Compound	Symmetry	Case	Method	Result
SnPt4Se10	-	sheet	PBEsol	CBM depth below vacuum 4.44 eV
ZrSiC2	P63mc	-	PBE	effective mass of electrons 0.23 m_e
NbScO4	P-4m2, #115	keeping the AlNbO4 lattice	PBE	harmonic mean of the directional hole effective masses 1.176 m_e
Bi2Sc2Se3Te3	Cm	-	HSE03	theoretical minimum direct band gap 0.756 eV